When trigonal MoSTe (space group P3m1, No. 156) (under biaxial strain of +1% in the (0001) plane) is calculated with r²SCAN+rVV10, the density of states within about 0.4 eV of the Fermi level is 0.089 states/eV per atom. When orthorhombic Cs2MnSnTe4 (space group Fddd, No. 70) is calculated with GGA-PBE, the net magnetic moment is 0.6 μB per atom. When monoclinic Fe3CoPd3 (space group Cm, No. 8) (constrained to the Fe3CoNi3 lattice) is calculated with GGA-PBEsol, the net magnetic moment is 1.3 μB per atom. We ran r²SCAN+rVV10 on trigonal WMoSe2Te2 (space group P3m1, No. 156) (under biaxial strain of +2.25% in the (0001) plane) (remark: without LO-TO splitting) and found that its highest zone-center phonon frequency is 332 cm⁻¹.